Computed values

At the HSE06-D3(BJ)//r²SCAN+rVV10 level, an inhibitor layer of 1-hexyne (bound by BuCCH + H* → C6H11*) on a-Al2O3 (7.2 OH/nm²) (1.11 nm² cell) (remark: r2SCAN+rVV10 missed its lab check on layers' densities and losses; one patch of a glass that a learned potential made; sensitive to the site; the slab has a lower form; this layer may not form) shows a ΔE per molecule added, θ = 0 → 0.9 nm⁻² of -2.22 eV, a ΔE per molecule added, θ = 0.9 → 1.8 nm⁻² of -2.17 eV, a ΔE per molecule added, θ = 1.8 → 2.7 nm⁻² of -1.87 eV, a ΔE per molecule added, θ = 2.7 → 3.6 nm⁻² of -1.86 eV and a ΔE per molecule added, θ = 3.6 → 4.5 nm⁻² of -1.26 eV.
At the harmonic transition-state theory on r²SCAN+rVV10//rev-vdW-DF2 level, the reaction Ru(acac)2(CO)2* → Ru(CH3C(O)CHC(CH2)O)(acac)(CO)2* + H* on Ru(0001) precovered with 1.9 acac per nm² (1.59 nm² cell, acac: acetylacetonate) (remark: the same calculation in rev-vdW-DF2 missed its lab check on clean surfaces' barriers; any barrier to entering the layer is left out; may be too fast, as any rise to the separated fragments isn't counted) shows a log10 of the unblocked reaction probability per gas-surface encounter at 300 °C (no blocking by the layer) of 0.0.